First-principles data

We ran transition-state theory on r2SCAN-D4//PBE0-D3(BJ) with Lindemann falloff on the gas-phase reaction Al(N(CH3)2)F2 → AlHF2 + CH3NCH2 (remark: the same calculation in ωB97M-V missed its lab check on main-group rates; the saddle lies below the separated products) and found that its log10 of the rate constant in s⁻¹ (300 °C, in 100 Pa of N2) is -0.2.

When the gas-phase reaction Al(CH3CH(CH2)CH3)2F → AlH(CH3CH(CH2)CH3)F + CH3C(CH2)CH3 is calculated with transition-state theory on ωB97M-V//PBE0-D3(BJ) with Lindemann falloff (remark: this method missed its lab check on main-group rates), the log10 of the rate constant in s⁻¹ (300 °C, in 100 Pa of N2) is 1.8.

When the gas-phase reaction Al(CH3CH(CH2)CH3)2(Me-amd) → Al(CH3CH(CH2)CH2)(Me-amd) + CH3CH(CH3)CH3 (Me-amd: N,N'-dimethylacetamidinate) is calculated with transition-state theory on r2SCAN-D4//PBE0-D3(BJ) with Lindemann falloff (remark: the same calculation in ωB97M-V missed its lab check on main-group rates), the log10 of the rate constant in s⁻¹ (300 °C, in 100 Pa of N2) is -8.0.

When the gas-phase reaction SiH4 → SiH2 + H2 is calculated with transition-state theory on ωB97M-V//PBE0-D3(BJ) with Lindemann falloff (remark: this method missed its lab check on main-group rates; the saddle lies below the separated products), the log10 of the rate constant in s⁻¹ (300 °C, in 100 Pa of N2) is -9.4.